Computed values

DFT (PBE) run on In2N3Y (space group Immm), on the lattice of YSc2N3 finished: GH = 112.5 GPa, aggregate Young's modulus Y (VRH) = 287.9 GPa
PET-MAD-S 1.6 (machine-learned potential) run on Hf2Y (space group R-3m) finished: GH = 43.19 GPa, aggregate Young's modulus Y (VRH) = 104.8 GPa, elastic stiffness c11 = 125.4 GPa, elastic stiffness c12 = 37.78 GPa, elastic stiffness c13 = 21.42 GPa, elastic stiffness c33 = 135.3 GPa
SevenNet-l3i5 (machine-learned potential) run on TiTaNbC3 (space group I4mm) finished: GH = 172.3 GPa, aggregate Young's modulus Y (VRH) = 431.1 GPa, elastic stiffness c11 = 508.5 GPa, elastic stiffness c12 = 229.7 GPa, elastic stiffness c13 = 130.4 GPa, elastic stiffness c33 = 595.5 GPa
Stillinger-Weber (force field) run on Cd5HgTe6 (space group P3m1) finished: GH = 18.94 GPa, aggregate Young's modulus Y (VRH) = 49.49 GPa, elastic stiffness c11 = 69.26 GPa, elastic stiffness c12 = 30.87 GPa, elastic stiffness c13 = 27.61 GPa, elastic stiffness c33 = 72.44 GPa
PET-OMat-S (machine-learned potential) run on Al2BaIn2 (space group Imm2) finished: GH = 16.28 GPa, aggregate Young's modulus Y (VRH) = 43.29 GPa
SevenNet-0 (machine-learned potential) run on Co3Cu2Ni3 (space group P4mm) finished: GH = 54.05 GPa, aggregate Young's modulus Y (VRH) = 146.0 GPa, elastic stiffness c11 = 212.1 GPa, elastic stiffness c12 = 144.8 GPa, elastic stiffness c13 = 140.3 GPa, elastic stiffness c33 = 196.6 GPa
SevenNet-l3i5 (machine-learned potential) run on AlBN2 (space group R3m) finished: GH = 99.01 GPa, aggregate Young's modulus Y (VRH) = 262.6 GPa, elastic stiffness c11 = 362.4 GPa, elastic stiffness c12 = 229.4 GPa, elastic stiffness c13 = 116.8 GPa, elastic stiffness c33 = 636.4 GPa
PET-OMAD-S+D3(BJ) (machine-learned potential) run on Ga2In2SSe3 (space group R3m) finished: GH = 13.97 GPa, aggregate Young's modulus Y (VRH) = 37.38 GPa, elastic stiffness c11 = 80.37 GPa, elastic stiffness c12 = 33.23 GPa, elastic stiffness c13 = 17.05 GPa, elastic stiffness c33 = 59.44 GPa
rigid-ion Morse (force field) run on ilmenite magnesium metastannate finished: GH = 68.89 GPa, aggregate Young's modulus Y (VRH) = 179.2 GPa, elastic stiffness c11 = 286.4 GPa, elastic stiffness c12 = 115.7 GPa, elastic stiffness c13 = 84.26 GPa, elastic stiffness c33 = 225.7 GPa
DFT (PBEsol) run on GeSn2N4 (space group R3m) finished: GH = 109.5 GPa, aggregate Young's modulus Y (VRH) = 274.9 GPa, elastic stiffness c11 = 355.3 GPa, elastic stiffness c12 = 112.3 GPa, elastic stiffness c13 = 91.74 GPa
MACE-MPA-0+D3(BJ) (machine-learned potential) run on BiSb5Se6 (space group P3m1) finished: GH = 17.41 GPa, aggregate Young's modulus Y (VRH) = 45.87 GPa, elastic stiffness c11 = 73.00 GPa, elastic stiffness c12 = 29.99 GPa, elastic stiffness c13 = 31.78 GPa, elastic stiffness c33 = 49.77 GPa
GFN1-xTB (tight binding) run on rocksalt silver monochloride (space group Fm-3m) finished: GH = 8.88 GPa, aggregate Young's modulus Y (VRH) = 25.44 GPa, elastic stiffness c11 = 105.2 GPa, elastic stiffness c12 = 42.25 GPa, elastic stiffness c44 = 2.36 GPa [expt.: shear modulus 7.1 GPa, Young's modulus 20 GPa, C11 59.6 GPa (cubic, single crystal, 298 K), C12 35.8 GPa (295 K), C44 6.2 GPa (295 K)]
PET-OMat-S (machine-learned potential) run on SiYZn (space group P-62m) finished: GH = 35.25 GPa, aggregate Young's modulus Y (VRH) = 92.36 GPa, elastic stiffness c11 = 114.3 GPa, elastic stiffness c12 = 72.02 GPa, elastic stiffness c13 = 58.46 GPa, elastic stiffness c33 = 123.5 GPa
SevenNet-l3i5 (machine-learned potential) run on Hg2Zn4Se3Te3 (space group P3m1) finished: GH = 15.26 GPa, aggregate Young's modulus Y (VRH) = 40.85 GPa, elastic stiffness c11 = 61.27 GPa, elastic stiffness c12 = 34.45 GPa, elastic stiffness c13 = 27.35 GPa, elastic stiffness c33 = 80.02 GPa
PET-MAD-S 1.6 (machine-learned potential) run on CsCl-type thallium monobromide (space group Pm-3m) finished: GH = 8.02 GPa, aggregate Young's modulus Y (VRH) = 21.29 GPa, elastic stiffness c11 = 38.10 GPa, elastic stiffness c12 = 11.68 GPa, elastic stiffness c44 = 5.68 GPa, ν_VRH = 0.327 [expt.: shear modulus 8.7 GPa, Young's modulus 24 GPa, C11 37.8 GPa (cubic, single crystal, 293 K), C12 14.8 GPa (cubic, single crystal, 298 K), C44 7.57 GPa (cubic, single crystal, 298 K), Poisson's ratio 0.323 (CsCl type, single crystal, 298 K, Hill average of single-crystal constants, ultrasonic pulse)]
PET-OMAD-S (machine-learned potential) run on HNNi2 (space group P-4m2) finished: GH = 59.62 GPa, aggregate Young's modulus Y (VRH) = 160.7 GPa, elastic stiffness c11 = 272.5 GPa, elastic stiffness c12 = 84.54 GPa, elastic stiffness c13 = 140.6 GPa, elastic stiffness c33 = 339.9 GPa
PET-OMat-S (machine-learned potential) run on ilmenite zinc tin trioxide finished: GH = 35.08 GPa, aggregate Young's modulus Y (VRH) = 97.28 GPa, elastic stiffness c11 = 266.3 GPa, elastic stiffness c12 = 130.7 GPa, elastic stiffness c13 = 83.20 GPa, elastic stiffness c33 = 191.9 GPa
PET-MAD-S 1.6 (machine-learned potential) run on Cd2K2PSb (space group P3m1) finished: GH = 10.72 GPa, aggregate Young's modulus Y (VRH) = 27.73 GPa, elastic stiffness c11 = 60.08 GPa, elastic stiffness c12 = 21.10 GPa, elastic stiffness c13 = 6.19 GPa, elastic stiffness c33 = 30.76 GPa
DFT (PBE) run on CdSe2Zn (space group P3m1) finished: GH = 18.76 GPa, aggregate Young's modulus Y (VRH) = 49.91 GPa, elastic stiffness c11 = 73.01 GPa, elastic stiffness c12 = 37.93 GPa, elastic stiffness c13 = 31.89 GPa
WC run on Ag2BaSe2 (space group I4/mmm) finished: GH = 23.28 GPa, aggregate Young's modulus Y (VRH) = 61.61 GPa, elastic stiffness c11 = 96.88 GPa, elastic stiffness c12 = 34.04 GPa, elastic stiffness c13 = 41.82 GPa
MACE-MPA-0 (machine-learned potential) run on barium metatitanate (BaTiO3) (space group Pm-3m), on the lattice of PbTiO3 finished: GH = 121.0 GPa, aggregate Young's modulus Y (VRH) = 304.0 GPa, elastic stiffness c11 = 347.5 GPa, elastic stiffness c12 = 137.8 GPa, elastic stiffness c44 = 133.1 GPa, ν_VRH = 0.256 [expt.: unstrained BaTiO3 (P4mm): shear modulus 38 GPa (ceramic, 298 K, about 99% dense, ultrasonic), Poisson's ratio 0.3 (ceramic, poled, 5.55 g/cm3); unstrained BaTiO3 (cubic, Pm-3m): Young's modulus 120 GPa (ceramic, above Tc), C11 214 GPa, C12 140 GPa, C44 119 GPa]
PET-MAD-S 1.6 (machine-learned potential) run on BaMg4Sb4Sr (space group P-3m1) finished: GH = 25.79 GPa, aggregate Young's modulus Y (VRH) = 62.92 GPa, elastic stiffness c11 = 71.76 GPa, elastic stiffness c12 = 21.57 GPa, elastic stiffness c13 = 20.40 GPa, elastic stiffness c33 = 68.91 GPa
PET-OMAD-S (machine-learned potential) run on CKNTe (space group Pbcm) finished: GH = 6.47 GPa, aggregate Young's modulus Y (VRH) = 16.51 GPa, ν_VRH = 0.277, polycrystalline P-wave velocity = 2.567 km/s, transverse acoustic velocity vT in polycrystalline form = 1.427 km/s, Debye temperature from elastic constants = 161.4 K
SevenNet-l3i5 (machine-learned potential) run on AsPSnZn (space group I212121) finished: GH = 24.58 GPa, aggregate Young's modulus Y (VRH) = 64.73 GPa